{"compound": "SmAgPb", "space_group": "P63mc", "method": "r²SCAN", "N(E_F) [per eV per atom]": 0.13}
{"compound": "LaNi2Ir", "space_group": "R3m", "method": "r²SCAN", "N(E_F) [per eV per atom]": 0.65}
{"compound": "Cs2NaGeSb2", "space_group": "Ibam", "method": "r2SCAN+rVV10", "N(E_F) [per eV per atom]": 0.27}
{"compound": "FeRh2", "space_group": "Cm", "method": "r²SCAN", "N(E_F) [per eV per atom]": 0.78}
{"compound": "MnRuIrGe", "space_group": "F-43m", "method": "r²SCAN", "N(E_F) [per eV per atom]": 0.34}
{"compound": "La5Rh2Ge5", "space_group": "C2/m", "method": "r²SCAN", "N(E_F) [per eV per atom]": 0.48}
{"compound": "ScZrP", "space_group": "P-62m", "method": "r²SCAN", "N(E_F) [per eV per atom]": 0.55}
{"compound": "Ti5NiSb3", "space_group": "P63/mcm", "method": "r²SCAN", "N(E_F) [per eV per atom]": 0.65}
{"compound": "Ca2LaRu", "space_group": "Cmcm", "method": "r2SCAN+rVV10", "N(E_F) [per eV per atom]": 0.68}
{"compound": "La3Pt4Si4", "space_group": "Immm", "method": "r²SCAN", "N(E_F) [per eV per atom]": 0.59}
{"compound": "Ca3Y2ScTe6", "space_group": "C2/m", "method": "r2SCAN+rVV10", "N(E_F) [per eV per atom]": 0.46}
{"compound": "Ca2Zn3GaAl4", "space_group": "P-4m2", "method": "r²SCAN", "N(E_F) [per eV per atom]": 0.31}